Computed values

Sr + Xe system (two neutral atoms in free space), lowest-energy state found, with respect to the isolated atoms
functional: scalar-relativistic CCSD(T)
remark: not checked against measurements
interaction energy ΔE_int at 2.6 Å: 1.967 eV
interaction energy ΔE_int at 2.8 Å: 1.137 eV
interaction energy ΔE_int at 3 Å: 0.688 eV
interaction energy ΔE_int at 3.25 Å: 0.392 eV
interaction energy ΔE_int at 3.5 Å: 0.233 eV
interaction energy ΔE_int at 3.75 Å: 0.137 eV

reaction AlH(acac)* → Al(acac)* + H* on Mo(110), acac: acetylacetonate
functional: RPBE//rev-vdW-DF2
remark: no saddle, as the path falls straight to the products
proposed-path barrier height above the adsorbed initial state: 0.19 eV

amorphous InGaZnO4 surface with an OH density of 6.9 nm⁻², reaction O-H* + SiMe3(NMe2) → O-SiMe3* + HNMe2 (SiMe3(NMe2) = (dimethylamino)trimethylsilane), at a gas pressure of 10 Pa, in a 1.16 nm² simulation cell
functional: transition-state theory on r2SCAN+rVV10
remark: not checked against measurements; one patch of a glass that a learned potential made; the slab has a lower form
Arrhenius activation energy for product desorption into the gas phase at 250 °C: 0.46 eV
log10 of the product desorption prefactor in s⁻¹ (250 °C): 15.9
lg(k_des/s⁻¹) for gaseous product desorption, T = 250 °C: 11.4

body-centered cubic wolfram
functional: RPBE
remark: not checked against measurements
Sharvin conductance per unit area through the (001) plane: 0.896 ×10¹⁵ S/m²
Sharvin conductance per unit area through the (110) plane: 0.818 ×10¹⁵ S/m²
Sharvin conductance per unit area through the (111) plane: 0.859 ×10¹⁵ S/m²
mean ballistic G/A, averaged over all planes: 0.858 ×10¹⁵ S/m²

tetragonal (P42/nmc) Hf0.5Zr0.5O2 with Y on 6.25% of the cation sites and compensating vacancies on 1.56% of the O sites, clamped to the polar phase's (111) plane at 0% biaxial strain, in its own lowest orientation, one quasi-random Hf15Zr15Y2O63 cell
functional: r2SCAN+rVV10
remark: not checked against measurements
average ion-clamped dielectric constant ε∞: 4.87

gas-phase reaction NCl3 → NCl2 + Cl
functional: a collision-limit estimate on PBE0-D3(BJ)
remark: not checked against measurements
upper limit of log10 k∞ (k∞ in s⁻¹) at 200 °C: 2.3
upper limit of log10 k∞ (k∞ in s⁻¹) at 300 °C: 4.9
upper limit of log10 k∞ (k∞ in s⁻¹) at 400 °C: 6.7

amorphous In-Ga oxide (In:Ga = 3:1), O atom (bonded to 2 In and 1 Ga; 1.65 Å from the defect) at interstitial H (charge -1; as a hydroxyl; nearest metals In at 2.6 Å, In at 2.6 Å, In at 2.7 Å, Ga at 2.8 Å and Ga at 2.9 Å)
functional: r2SCAN
remark: such values missed their lab check; a learned potential made the glass; it may ionize in a larger cell; metals trap two of the electrons, and in HSE06 such forms are almost never as stable as charge +1
C_Q (e²qQ/h) of ¹⁷O: 3.33 MHz
EFG tensor asymmetry: 0.60

Ruddlesden–Popper (RP) compound Ca3Hf2O7, (001) film at -2% biaxial strain, space group Cmc21, the ideal Ruddlesden-Popper cell's axes a ≤ b, single domain at 0 K and fixed strain
functional: PBEsol
remark: not checked against measurements
large-signal εr (E ⊥ film plane, ±1 MV/cm): 25.1
out-of-plane induced polarization at 1 MV/cm: 2.14 μC/cm²
energy-storage density W at 1 MV/cm normal to the film: 1.07 J/cm³

single cobalt adatom on Ta(110) whose surface layer is a quarter In
functional: PBEsol
remark: not checked against measurements; functionals disagree on its spin; the added element's arrangement is assumed
surface migration energy by the hopping mechanism, easiest direction: 1.445 eV
surface exchange barrier: 0.775 eV

wurtzite gallium mononitride, N self-interstitial (N_i), charge 0, spin 1/2, about Cs symmetry, nucleus: N with 1 N at 1.34 Å and 2 Ga at 1.88 to 1.90 Å, part of the defect and with the most spin
functional: DD-PBE0 on HSE06 geometries
isotropic hyperfine parameter A_iso of ¹⁴N: 23.0 MHz
b(¹⁴N) in A∥ = a + 2b: 31.6 MHz
¹⁴N quadrupole coupling constant e²qQ/h: -3.02 MHz
spin-up minus spin-down electron count in the atom's Voronoi cell: 0.608 electrons

NbPd2 (Immm)
functional: r2SCAN
remark: not checked against measurements
AFS (sum of spin-up and spin-down): 36.0 Å⁻²
mean Fermi velocity vF: 6.22 ×10⁵ m/s
DOS at EF: 0.585 states/(eV atom)

surface dissociation step CHNH* + * → CNH* + H* on Al/Sc-terminated Al3Sc(111)
functional: rev-vdW-DF2
C-H bond length in the transition state (breaking bond): 1.76 Å
imaginary frequency of the transition state (magnitude, rigid slab): 721 1/cm
q_Bader(ads) at the TS: -2.01 e
zero-point energy correction to the forward activation energy: -0.19 eV